Simulation summary

*Mo(OH) → *Mo + *OH on Mo(321); r2SCAN+rVV10//rev-vdW-DF2 (remark: the same calculation in rev-vdW-DF2 missed its lab check); forward activation barrier from the adsorbed reactant 0.52 eV
the reaction CHC(O)CHCO* → OCCHCO* + CH* on Co(0001); rev-vdW-DF2 (remark: this method missed its lab check); forward activation barrier from the adsorbed reactant 0.33 eV
the reaction Ti(N(CH3)2)2(NH2)(Cp)* → Ti(N(CH3)2)(NH2)(Cp)* + N(CH3)2* on N/Ti-terminated TiN(100); rev-vdW-DF2 (remark: this method missed its lab check; the barrier may be too low, as DFT didn't follow the whole path); forward activation barrier from the adsorbed reactant 0.40 eV
Al(CH3)Cl(a) → AlCl(a) + CH3(a), Al3Sc(111), Al/Sc termination; optB88-vdW//rev-vdW-DF2 (remark: the same calculation in rev-vdW-DF2 missed its lab check); forward activation barrier from the adsorbed reactant 1.16 eV
*CH3NH2 → *CH3NH + *H over Rh(111); RPBE//rev-vdW-DF2; forward activation barrier from the adsorbed reactant 1.38 eV; transition-state energy relative to the gas-phase reactant 0.79 eV
the reaction SiClN(C(CH3)(NCH3))(CH3)* → SiN(C(CH3)(NCH3))(CH3)* + Cl* on Ni-terminated δ-Ni2Si(100) (axes b < a < c); optB88-vdW//rev-vdW-DF2 (remark: the same calculation in rev-vdW-DF2 missed its lab check; the surface itself rearranges); forward activation barrier from the adsorbed reactant 0.23 eV
reaction Al(CH3)2(Cp)* → Al(CH3)(Cp)* + CH3* on Al-terminated γ-TiAl(110); rev-vdW-DF2 (remark: this method missed its lab check; the saddle has no imaginary mode on a rigid slab); forward activation barrier from the adsorbed reactant 0.00 eV; transition-state energy relative to the gas-phase reactant -1.13 eV
CH2C(C)NC(a) → CH2CC(a) + CN(a), CoSi(100), Co/Si termination; RPBE//rev-vdW-DF2; forward activation barrier from the adsorbed reactant 0.91 eV
the reaction Al(CH3CH(CH3)O)I2* → AlI2* + CH3CH(CH3)O* on Al-terminated Al3Ti(110); RPBE//rev-vdW-DF2; forward activation barrier from the adsorbed reactant 0.79 eV; transition-state energy relative to the gas-phase reactant -0.75 eV
*AlH2I → *AlH2 + *I on the Al/Rh-terminated RhAl(110) facet; optB88-vdW//rev-vdW-DF2 (remark: the same calculation in rev-vdW-DF2 missed its lab check; a bond is so stretched that an adsorbate may be little more than its pieces; the barrier may be far too high, as the path may not begin at the reactant's lowest pose; the saddle is mainly another motion than the bond's breaking); forward activation barrier from the adsorbed reactant 0.51 eV
the reaction SiCl3N(CH3)2* → SiCl2N(CH3)2* + Cl* on Si-terminated IrSi(011) (axes b < a < c); rev-vdW-DF2 (remark: this method missed its lab check); forward activation barrier from the adsorbed reactant 0.34 eV; transition-state energy relative to the gas-phase reactant -0.73 eV
reaction MoH2Cp2* → MoH2(cyclo[CCHCHCHCH])(Cp)* + H* on Si-terminated Mo3Si(110); rev-vdW-DF2 (remark: this method missed its lab check); forward activation barrier from the adsorbed reactant 0.20 eV; transition-state energy relative to the gas-phase reactant -1.23 eV
Al(CH3)2Cl* dissociation to Al(CH3)2* + Cl* over N-precovered (10.9 nm⁻²), Al-terminated θ-CuAl2(001), supercell area of 1.46 nm²; optB88-vdW//rev-vdW-DF2 (remark: the same calculation in rev-vdW-DF2 missed its lab check on clean surfaces' barriers; the surface itself rearranges; may include a further rebuilding of the surface); forward activation barrier from the adsorbed reactant 0.87 eV; transition-state energy relative to the separately adsorbed products 0.12 eV
Ta(NH3)F3(ads) → Ta(NH2)F3(ads) + H(ads) on ε-TaN(10-11) (N termination); optB88-vdW//rev-vdW-DF2 (remark: the same calculation in rev-vdW-DF2 missed its lab check); forward activation barrier from the adsorbed reactant 0.79 eV
*NH2NH → *NHNH + *H over Ru(0001); r2SCAN+rVV10//rev-vdW-DF2 (remark: the same calculation in rev-vdW-DF2 missed its lab check); forward activation barrier from the adsorbed reactant 1.34 eV
SiF2N(CH3)2(ads) → SiFN(CH3)2(ads) + F(ads) on hexagonal MoSi2(10-11) (Si termination); r2SCAN+rVV10//rev-vdW-DF2 (remark: the same calculation in rev-vdW-DF2 missed its lab check; the surface itself rearranges; the barrier may be too low, as DFT didn't follow the whole path); forward activation barrier from the adsorbed reactant 0.83 eV
the reaction SiO* → O* + Si* on Ni/Si-terminated NiSi(111); rev-vdW-DF2 (remark: this method missed its lab check); forward activation barrier from the adsorbed reactant 1.08 eV; transition-state energy relative to the gas-phase reactant -2.04 eV
the reaction SiICH3* → CH3* + SiI* on Si-terminated PtSi(011) (axes b < a < c); optB88-vdW//rev-vdW-DF2 (remark: the same calculation in rev-vdW-DF2 missed its lab check); forward activation barrier from the adsorbed reactant 1.19 eV
*N(CH3)2 → *CH3NCH2 + *H on the Al/Ir-terminated IrAl(110) facet; RPBE//rev-vdW-DF2; forward activation barrier from the adsorbed reactant 0.48 eV
breakdown of CCCHCH(O)O already adsorbed on tungsten (110) into CHCC* and HCOO*; RPBE//rev-vdW-DF2; forward activation barrier from the adsorbed reactant 1.04 eV
the reaction CH3CHCH2* → CH3CHCH* + H* on Mo/N-terminated β-Mo2N(001); rev-vdW-DF2 (remark: this method missed its lab check); forward activation barrier from the adsorbed reactant 0.49 eV; transition-state energy relative to the gas-phase reactant -1.03 eV
the reaction Ir(EtCp)(cod)* → Ir(cod)* + (EtCp)* on Ir(111) precovered with 5.6 NH per nm², 1.61 nm² cell, cod: 1,5-cyclooctadiene; optB88-vdW//rev-vdW-DF2 (remark: the same calculation in rev-vdW-DF2 missed its lab check on clean surfaces' barriers; the layer has a lower arrangement that the search missed; the layer rearranges into a higher form than its reference, and a lower one may exist; the search may have missed a lower arrangement of the layer; the path may rise further; only an estimate, as no saddle converged); forward activation barrier from the adsorbed reactant 2.05 eV; transition-state energy relative to the gas-phase reactant 0.68 eV
reaction Al(N(CH3)2)2(acac)* → Al(N(CH3)2)2* + acac* on Al-terminated RuAl(100), acac: acetylacetonate; optB88-vdW//rev-vdW-DF2 (remark: the same calculation in rev-vdW-DF2 missed its lab check); forward activation barrier from the adsorbed reactant 1.80 eV; transition-state energy relative to the gas-phase reactant -1.81 eV
*CH3CCH → *CH3CC + *H on the Al/Ni-terminated NiAl(110) facet; optB88-vdW//rev-vdW-DF2 (remark: the same calculation in rev-vdW-DF2 missed its lab check); forward activation barrier from the adsorbed reactant 1.42 eV; transition-state energy relative to the gas-phase reactant -0.51 eV